DFT results

formula	theory	remark	hop frequency per pathway in the second easiest direction at 25 °C [s⁻¹]	hop frequency per pathway in the second easiest direction at 100 °C [s⁻¹]	hop frequency per pathway in the second easiest direction at 250 °C [s⁻¹]	hop frequency per pathway in the second easiest direction at 400 °C [s⁻¹]
Al monomer on Mo(211)	transition-state theory on RPBE with r2SCAN+rVV10's prefactor	the same calculation in r2SCAN+rVV10 missed its lab check on barriers	8.3e-16	3.5e-10	0.00092	3.3
a single Pd adatom on bare monoclinic ZrO2(-111)	transition-state theory on PBEsol with r2SCAN+rVV10's prefactor	the same calculation in r2SCAN+rVV10 missed its lab check on barriers	16	3100	1.3e+06	3.6e+07
isolated Mn adatom on strained Cu(110) (in-plane ε$_{xx}$ = ε$_{yy}$ = −3%)	transition-state theory on r2SCAN+rVV10	not checked against measurements	2.1e-05	0.063	580	90000
single Sn adatom on uncoated InAs(110)	transition-state theory on r2SCAN+rVV10	this method missed its lab check on barriers; the adatom is metastable, as it's lower once it enters or rearranges the surface	0.0016	1.7	4500	360000
single Cl adatom on uncoated GaAs(110)	transition-state theory on PBEsol with r2SCAN+rVV10's prefactor	the same calculation in r2SCAN+rVV10 missed its lab check on barriers	7.1e-06	0.028	360	68000
a single Fe adatom on Rh(110)	transition-state theory on RPBE with PBEsol's prefactor	the same calculation in r2SCAN+rVV10 missed its lab check on barriers	1e-09	2.1e-05	1.7	880
a single Sn adatom on bare Si(100), with buckled dimers (p(2×2))	transition-state theory on rev-vdW-DF2 with r2SCAN+rVV10's prefactor	the same calculation in r2SCAN+rVV10 missed its lab check on barriers; probably depends on the cell's size; assumes that the spin changes freely along the path	6700	390000	4.1e+07	5.3e+08